When Sc8C2N3 (space group No. 12) is calculated with r2SCAN, the B0 is 124 GPa.

When TiGeO4 (space group No. 109) is calculated with r2SCAN, the B0 is 242 GPa.

When CaSc2Te4 (space group No. 10) is calculated with r2SCAN, the B0 is 38 GPa.

When DyTiSi (space group No. 129) is calculated with r2SCAN, the B0 is 95 GPa.

We ran r2SCAN+rVV10 on B2 LiMg and found that its B0 is 27 GPa.

When SnS2 (space group Fdd2) is calculated with r2SCAN+rVV10, the B0 is 16 GPa. In experiments on SnS2 (berndtite, P-3m1), the bulk modulus is 29 GPa (single crystal, linear P-V fit to 5 GPa, static compression).

When α-germanium nitride is calculated with r2SCAN, the B0 is 186 GPa. In the lab, it shows a bulk modulus of 178 GPa (α).

We ran r2SCAN+U on MgFeBr4 (space group No. 2) and found that its B0 is 15 GPa.

When Ba2TmCu3O7 (space group Pmmm) is calculated with PBEsol, the B0 is 133 GPa.

When BaO3 (space group Aea2) is calculated with r2SCAN, the B0 is 54 GPa.

We ran r2SCAN on C1b MnAuSn and found that its B0 is 91 GPa.

We ran r2SCAN+rVV10 on hexagonal La2O2S (space group P-3m1) and found that its B0 is 108 GPa.

We ran r2SCAN+rVV10 on Y3NiSn2 (space group No. 62) and found that its B0 is 73 GPa.

We ran r2SCAN+rVV10 on LiSnAs (space group No. 186) and found that its B0 is 32 GPa.

We ran r2SCAN on Li2Mn3O7 (space group No. 2) and found that its B0 is 100 GPa.

We ran r2SCAN on NbSb6O12 (space group No. 148) and found that its B0 is 30 GPa.